Simulation summary

(201) Nb3ScC4 surface (Cmmm) by RPBE -> RPBE ΔE_ads(*H) -0.17 eV, energy of adsorption of OH (GGA-RPBE) 0.072 eV, E_ads(H) − E_ads(OH) (RPBE) -0.24 eV
(100) spinel Cr2CuS4 surface by RPBE -> RPBE ΔE_ads(*H) -0.25 eV, energy of adsorption of OH (GGA-RPBE) 0.54 eV, E_ads(H) − E_ads(OH) (RPBE) -0.79 eV
(111) RuEu2H6 surface (Fm-3m) by RPBE -> RPBE ΔE_ads(*H) 1.12 eV
(001) SnRh3B surface (P4/mbm) by RPBE -> RPBE ΔE_ads(*H) -0.259 eV
(0001) Zn2Ca3Li2P4 surface (P-3m1) by RPBE -> RPBE ΔE_ads(*H) 1.29 eV
C14 Al2Zr by RPBE (remark: −0.37 eV on another face) -> RPBE ΔE_ads(*H) -0.60 eV
(001) Mn2LiN3 surface (Cmc2_1) by RPBE -> RPBE ΔE_ads(*H) -0.40 eV
(021) PdCa3Ge3 surface (Cmcm) by RPBE -> RPBE ΔE_ads(*H) -0.35 eV
inverse Heusler Fe2CoSi (F-43m), (110) surface by RPBE -> RPBE ΔE_ads(*H) -0.67 eV, energy of adsorption of CH3 (GGA-RPBE) 0.50 eV, E_ads(H) − E_ads(CH3) (RPBE) -1.18 eV
(10-11) Ba3O surface (R-3) by RPBE -> RPBE ΔE_ads(*H) -0.55 eV
(001) Pt4Sr2SiAs2 surface (I-4m2) by RPBE -> RPBE ΔE_ads(*H) -0.08 eV, energy of adsorption of CO (GGA-RPBE) -0.843 eV, E_ads(H) − E_ads(CO) (RPBE) 0.77 eV
(0001) hexagonal close-packed Mg surface by RPBE -> RPBE ΔE_ads(*H) 0.01 eV, RPBE ΔE_ads(*S) -1.78 eV, RPBE adsorption energy of H relative to that of S 1.79 eV
Eu3InO (Pm-3m), (100) surface by RPBE -> RPBE ΔE_ads(*H) -0.63 eV
(110) L21-AlTiNi2 surface, slab: large by RPBE -> RPBE ΔE_ads(*H) -0.634 eV
(010) Ir2W surface (Pnma), slab: large by RPBE -> RPBE ΔE_ads(*H) -0.55 eV, energy of adsorption of OH (GGA-RPBE) -0.669 eV, E_ads(H) − E_ads(OH) (RPBE) 0.12 eV
Mn3MoS6 (P-1), (-213) surface by RPBE -> RPBE ΔE_ads(*H) 0.12 eV
(301) Zn2PtPd6 surface (P4_2/mnm) by RPBE -> RPBE ΔE_ads(*H) -0.45 eV, energy of adsorption of OOH (GGA-RPBE) 3.978 eV, E_ads(H) − E_ads(OOH) (RPBE) -4.43 eV
Ga2MoTi3 (P-3m1), slab: large by RPBE (remark: −0.49 eV and −1.06 eV on other faces) -> RPBE ΔE_ads(*H) -1.05 eV
Ce2Cu2Zn (C2/m), (110) surface, slab: large by RPBE -> RPBE ΔE_ads(*H) -0.444 eV
(001) InAuTe2 surface (I-42m) by RPBE (remark: relaxed again to a c axis 10% longer than its try's) -> RPBE ΔE_ads(*H) 1.32 eV
(100) AuCaSb surface (F-43m) by RPBE -> RPBE ΔE_ads(*H) 0.35 eV, energy of adsorption of OOH (GGA-RPBE) 2.94 eV, E_ads(H) − E_ads(OOH) (RPBE) -2.59 eV
(112) ZnPt4La2Si3 surface (P-4m2) by RPBE -> RPBE ΔE_ads(*H) -0.28 eV